First-principles data

* Mg2BeSi3N6 in P21: r²SCAN volume 9.8 Å³ per atom
* LuGaSiO5 in Pbam: r²SCAN volume 10.2 Å³ per atom
* NaPb2SbS4 in Fmm2: r2SCAN+rVV10 volume 25.3 Å³ per atom
* ScRuSb in F-43m: GGA-PBEsol volume 20.3 Å³ per atom